Calculated properties

When Heusler DyPd2Pb is calculated with r2SCAN meta-GGA, the heat of formation is -0.76 eV atom⁻¹.

When ThCr2Si2-type LaCo2Si2 is calculated with r2SCAN meta-GGA, the largest local moment is 0.75 μ_B, the magnetisation μ0M is 0.00 T, the absolute value of the spin polarization at EF is 0.0 % and the energy advantage of parallel spin alignment over the best alternative arrangement is -26 meV per magnetic atom.

When orthorhombic GaSeCl (Pnnm) is calculated with r²SCAN+rVV10, the theoretical density is 4.07 g/cc, the decomposition energy ΔEd (compound minus competing phases) is -44 meV/atom and the E_coh is 3.39 eV atom⁻¹. In experiments on GaSeCl (phase not stated), the density is 3.54 g/cm³.

When monoclinic KSrMoN3 (Cc) is calculated with BEEF-vdW, the mean atomic volume is 20.0 A^3/atom.